First-principles data

crystal & symmetry & theory & heat of formation [eV atom⁻¹] \\
\hline
La₂HgO₄ & C2/m, monoclinic & DFT-r2SCAN & -2.8 \\
Mg₃Al₂ & P4₁32, cubic & DFT-r2SCAN & 0.0 \\
CuAg₁₂In₃ & P4/mmm, tetragonal & DFT-r2SCAN & 0.0 \\
V₆RhCu & Pm3̄, cubic & DFT-r2SCAN & -0.2 \\
TcO₃Cl & P2₁/c, monoclinic & r²SCAN+rVV10 & -1.3 \\
TaFeCoSn & F4̄3m, cubic & DFT-r2SCAN & -0.1 \\
CaMn3Ga4O12 & Im-3 & r²SCAN+U & -2.1 \\
RbKS & Pnma, orthorhombic & r²SCAN+rVV10 & -1.3 \\
C₁₂H₈CdI₂N₂ & C2/c, monoclinic & r²SCAN+rVV10 & -0.1 \\
Cs₂Li₂SnCl₆ & C2/m, monoclinic & r²SCAN+rVV10 & -1.9 \\
C₁₀H₁₂N₂O₁₁S₂U & P1̄, triclinic & r²SCAN+rVV10 & -0.8 \\
CuAuGa₂S₄ & I4̄, tetragonal & DFT-r2SCAN & -0.6 \\
KCu₂PdBr₈ & P1̄, triclinic & r²SCAN+U+rVV10 & -0.6 \\
MnPd₃Au₂ & Cmmm, orthorhombic & DFT-r2SCAN & -0.3 \\
CaCu₄Si₂ & I4/mcm, tetragonal & DFT-r2SCAN & -0.3 \\
Zr6IrAu & I4/mmm & DFT-r2SCAN & -0.4 \\
SeICl & P1, triclinic & r²SCAN+rVV10 & -0.2 \\
Zr₃Mn₄Ge₄ & Immm, orthorhombic & DFT-r2SCAN & -0.6 \\
Pu2NCl3 & Ibam & DFT-r2SCAN & -2.2 \\
Cu3Au4In & I4/mmm & DFT-r2SCAN & -0.1 \\
KCmSe₂ & R3̄m, rhombohedral & r²SCAN+rVV10 & -1.9 \\
Ca₃PbH₂ & Cmcm, orthorhombic & DFT-r2SCAN & -0.7 \\
ScTaNbO6 & P42nm & DFT-r2SCAN & -3.2 \\
LaIrZnAl & R3m, rhombohedral & DFT-r2SCAN & -0.7 \\
HfMo₂Ga₂ & P4/mbm, tetragonal & DFT-r2SCAN & -0.3 \\
C₂₄H₁₂I₄N₂ & P1̄, triclinic & r²SCAN+rVV10 & 0.2 \\
ScW₆Mo₅ & Immm, orthorhombic & DFT-r2SCAN & 0.1 \\
Fe6O7F5 & Pm & r²SCAN+U & -2.0 \\
PdGeO₄ & C2/m, monoclinic & r²SCAN+rVV10 & -1.1 \\
NaTl₄Np₃S₈ & R3̄m, rhombohedral & r²SCAN+rVV10 & -1.3 \\
ScHfRhIr & F4̄3m, cubic & DFT-r2SCAN & -1.1 \\
CaN2Cl2 & C2/m & r²SCAN+rVV10 & -1.7 \\